r²SCAN predicts that interstitial O in a stack of amorphous SiO2 between Pt(111) electrodes (1.0 Å from the electrode's outer plane at interface 2, 9.9×10¹³ per cm²) (remark: one site in one model) has an electrons donated by the defect to the electrode (Bader) of -0.73, a d(O–Pt), shortest bond of the O atom of 2 Å and an oxygen Bader charge of -0.75 e.
GGA-PBEsol gives an interstitial F atom in a stack of orthorhombic Hf0.5Zr0.5O2 sandwiched between W(001) electrodes (1.9 Å from the outermost electrode layer at interface 1, areal density 7.5×10¹³ cm⁻²) (remark: one site in one model) an electrons donated by the defect to the electrode (Bader) of -0.45 and a fluorine Bader charge of -0.80 e.
r²SCAN predicts that an O vacancy in a stack of orthorhombic Hf0.5Zr0.5O2 between TiN(111) electrodes with 5.6 more O per nm² (6.7 Å from the electrode's outer plane at interface 2, in the orthorhombic Hf0.5Zr0.5O2, at a site bonded to 2 Hf + 2 Zr, 6.3×10¹³ per cm²) (remark: one site in one model) has an electrons donated by the defect to the electrode (Bader) of 0.01 and a shortest Hf-Zr distance across the vacancy of 3.36 Å.
r²SCAN gives V_O in an amorphous-HfO2 stack between Ti3AlC(001) electrodes (interface 1, 1.8 Å from the electrode's outermost plane, site bonded to 1 Al and 2 Hf, 7.2×10¹³ /cm²) (remark: one site in one model) an electrons donated by the defect to the electrode (Bader) of 1.02 and a shortest Al-Hf distance across the vacancy of 3.30 Å.
GGA-PBEsol gives an extra O atom at an interstitial site in a stack of amorphous Ta2O5 between TiN(001) electrodes (1.9 Å from the outermost electrode layer at interface 2, areal density 8.6×10¹³ cm⁻²) (remark: one site in one model) an electrons donated by the defect to the electrode (Bader) of -0.67 and an oxygen Bader charge of -1.16 e.
GGA-PBEsol predicts that F on O's site in a stack of amorphous Al2O3 between TaN(001) electrodes with 4.8 more O per nm² (2.1 Å from the electrode's outer plane at interface 1, at a site bonded to 2 Al + 1 Ta, 8.0×10¹³ per cm²) (remark: one site in one model) has an electrons donated by the defect to the electrode (Bader) of 0.38 and a fluorine Bader charge of -0.87 e.
r²SCAN predicts that Cl on O's site in a stack of amorphous HfO2 between W(110) electrodes with 6.2 more O per nm² (1.6 Å from the electrode's outer plane at interface 1, at a site bonded to 1 Hf + 2 W, 8.8×10¹³ per cm²) (remark: one site in one model) has an electrons donated by the defect to the electrode (Bader) of 0.60, a d(Cl–W), shortest bond of the Cl atom of 2.36 Å and a chlorine Bader charge of -0.71 e.
LAK predicts that an extra O atom at an interstitial site in a stack of amorphous HfO2 between TaN(001) electrodes (2.1 Å from the outermost electrode layer at interface 1, areal density 8.0×10¹³ cm⁻²) (remark: one site in one model) has an electrons donated by the defect to the electrode (Bader) of -0.66 and an oxygen Bader charge of -1.38 e.
r²SCAN predicts that interstitial N in a stack of amorphous HfO2 and amorphous SiO2 between TiN(001) electrodes with 1.7 more O per nm² (2.1 Å from the electrode's outer plane at interface 1 (with the amorphous HfO2), 8.6×10¹³ per cm²) (remark: one site in one model; the defect moves or rebonds away from this site) has an electrons donated by the defect to the electrode (Bader) of -1.29, a d(N–Ti), shortest bond of the N atom of 1.88 Å and a nitrogen Bader charge of -1.62 e.
LAK predicts that La_Hf in the TiN(111)–m-HfO2(001)–TiN(111) capacitor stack (2.7 Å from the electrode's outer plane at interface 1, at a site bonded to 6 O, 6.3×10¹³ per cm²) (remark: one site in one model) has an electrons donated by the defect to the electrode (Bader) of 0.49 and a lanthanum Bader charge of 1.94 e.
GGA-PBEsol gives V_O in W(110)/a-Al2O3/W(110) (interface 2, 1.3 Å from the electrode's outermost plane, site bonded to 1 Al and 3 W, 8.8×10¹³ /cm²) (remark: one site in one model) an electrons donated by the defect to the electrode (Bader) of 0.95.
GGA-PBEsol predicts that F on O's site in a stack of monoclinic ZrO2(010) between TiN(001) electrodes (2.0 Å from the electrode's outer plane at interface 1, at a site bonded to 1 Ti + 2 Zr, 9.2×10¹³ per cm²) (remark: one site in one model) has an electrons donated by the defect to the electrode (Bader) of 0.29 and a fluorine Bader charge of -0.78 e.
HSE06 gives Al on Hf's site in a stack of amorphous HfO2 between Ru(0001) electrodes (2.6 Å from the electrode's outer plane at interface 1, at a site bonded to 5 O + 3 Ru, 10.5×10¹³ per cm²) (remark: one site in one model; includes another atom's leaving its site; run without spin) an electrons donated by the defect to the electrode (Bader) of -0.44 and an aluminum Bader charge of 2.56 e.
r²SCAN predicts that Si substituting for Al in amorphous Al2O3 sandwiched between Mo(110) electrodes (in a-Al2O3, 3.1 Å from the outermost atomic plane of the electrode at interface 1, coordinated by 4 O, 8.9×10¹³ cm⁻²) (remark: one site in one model) has an electrons donated by the defect to the electrode (Bader) of 0.37, a d(Si–O), shortest bond of the Si atom of 1.61 Å and a silicon Bader charge of 3.32 e.
HSE06 gives an O vacancy in a stack of monoclinic HfO2(001) between TaC(001) electrodes (2.1 Å from the electrode's outer plane at interface 1, at a site bonded to 2 Hf + 1 Ta, 7.5×10¹³ per cm²) (remark: one site in one model; includes another atom's leaving its site) an electrons donated by the defect to the electrode (Bader) of 0.66.
LAK gives La on Hf's site in a stack of monoclinic HfO2(010) between Pt(111) electrodes (2.3 Å from the electrode's outer plane at interface 1, at a site bonded to 7 O, 9.4×10¹³ per cm²) (remark: one site in one model; includes another atom's leaving its site; run without spin) an electrons donated by the defect to the electrode (Bader) of -0.56 and a lanthanum Bader charge of 2.06 e.
GGA-PBEsol gives C on O's site in a stack of amorphous SiO2 between Ru(0001) electrodes with 1.1 more O per nm² (1.1 Å from the electrode's outer plane at interface 1, at a site bonded to 1 Ru + 1 Si, 10.5×10¹³ per cm²) (remark: one site in one model; the defect moves or rebonds away from this site) an electrons donated by the defect to the electrode (Bader) of -0.02 and a carbon Bader charge of -1.24 e.
HSE06 gives an O vacancy in a stack of amorphous SiO2 between W(110) electrodes with 1.8 more O per nm² (3.8 Å from the electrode's outer plane at interface 2, in the amorphous SiO2, at a site bonded to 2 Si, 8.8×10¹³ per cm²) (remark: one site in one model) an electrons donated by the defect to the electrode (Bader) of 0.07 and a nearest Si-Si distance spanning the vacancy of 2.50 Å.
HSE06 gives O interstitial in a metal–insulator–metal stack of amorphous Al2O3 with Ru(0001) electrodes (1.4 Å from the outermost electrode layer at interface 2, areal density 10.5×10¹³ cm⁻²) (remark: one site in one model; run without spin) an electrons donated by the defect to the electrode (Bader) of -1.05 and an oxygen Bader charge of -1.34 e.
GGA-PBEsol gives Mg on Si's site in a stack of amorphous SiO2 between Mo(110) electrodes with 1.8 more O per nm² (in a-SiO2, 3.2 Å from the outermost atomic plane of the electrode at interface 1, coordinated by 4 O, 8.9×10¹³ cm⁻²) (remark: one site in one model; includes another atom's leaving its site) an electrons donated by the defect to the electrode (Bader) of -1.15 and a magnesium Bader charge of 1.73 e.
HSE06 predicts that Nb substituting for Hf in a stack of monoclinic HfO2(010) sandwiched between Mo(110) electrodes with 5.6 extra O atoms/nm² (interface #1, 3.2 Å from the electrode's outermost atomic layer, in the monoclinic phase of HfO2, CN = 7 (O), 9.4×10¹³/cm²) (remark: one site in one model) has an electrons donated by the defect to the electrode (Bader) of 0.33 and a niobium Bader charge of 2.88 e.